Computed values

cubic zinc peroxide, biaxially strained by +1% in the (001) plane; RS-DDH; computed minimum direct band gap 5.496 eV
chalcopyrite zinc silicon nitride, biaxially strained by -1% in the (001) plane; DFT-PBEsol; computed minimum direct band gap 3.439 eV
MgSe2 (Pnnm); DFT-HSE06; computed minimum direct band gap 2.211 eV
YNbS<sub>4</sub> (C2/c, monoclinic); DFT-HSE06; computed minimum direct band gap 1.202 eV
CuTl3As2Se2 (P-4m2), on the lattice of CuIn3As2Se2; SCAN0 (remark: doubtful: the k-mesh, or the interpolation on it, may be too coarse); computed minimum direct band gap 0.437 eV
In<sub>6</sub>P<sub>4</sub>SbAs (Cm, monoclinic), biaxially strained by -1.5% in the (010) plane; r2SCAN0; computed minimum direct band gap 1.480 eV
potassium metagallate (KGaO<sub>2</sub>) (I-42d, tetragonal); HSEsol; computed minimum direct band gap 4.696 eV
GeSiC<sub>2</sub> (R3m, rhombohedral), in the unit cell of TiSiC<sub>2</sub>; DFT-HSE06; computed minimum direct band gap 3.639 eV
cadmium metaborate (CdB<sub>2</sub>O<sub>4</sub>) (Cccm, orthorhombic), ε_[100] = +0.8%, uniaxial; DFT-HSE06; computed minimum direct band gap 4.937 eV
Ba<sub>2</sub>Zn<sub>2</sub>Sb<sub>2</sub>O (P6<sub>3</sub>/mmc, hexagonal), in the unit cell of Sr<sub>2</sub>Zn<sub>2</sub>Sb<sub>2</sub>O; HSE12s; computed minimum direct band gap 1.571 eV
Zn2TiSnO6 (R3); HLE16; computed minimum direct band gap 3.094 eV
bismuth oxyselenide (Bi<sub>2</sub>O<sub>2</sub>Se) (I4/mmm, tetragonal); DFT (LDA); computed minimum direct band gap 1.307 eV
ScInSb<sub>2</sub>S<sub>6</sub> (R3m, rhombohedral), biaxially strained by -3% in the (0001) plane; DFT-HSE06; computed minimum direct band gap 1.304 eV
GaAl<sub>3</sub>P<sub>3</sub>Sb (P3m1, trigonal); TASK; computed minimum direct band gap 0.700 eV
Mg2STe (R3m), +4.5% shear strain between [1-100] and [0001]; DFT (LDA); computed minimum direct band gap 1.332 eV
AuInI<sub>4</sub> (I-4, tetragonal), in the unit cell of AgInI<sub>4</sub>; DFT-HSE06; computed minimum direct band gap 2.638 eV